Calculations on interstitial Ag in Ge8Se7S [P-1] with the study of a defect in DD-RSH-CAM (with r2SCAN+rVV10's lattice and size correction) yield a donor level below the CBM (DD-RSH-CAM) of 0.07 eV and a deepest defect level from the nearest band edge (DD-RSH-CAM) of 0.07 eV. With the study of a defect in DD-RSH-CAM (with r2SCAN+rVV10's lattice and size correction), we obtain for interstitial H in BiAs2S4 [P1] a donor level below the CBM (DD-RSH-CAM) of 0.65 eV, a defect acceptor level above the VBM (DD-RSH-CAM) of 1.28 eV, a deepest defect level from the nearest band edge (DD-RSH-CAM) of 0.65 eV and a DD-RSH-CAM defect formation energy of the +1 hydrogen interstitial at the valence band edge (relative to gaseous H2) of -0.45 eV.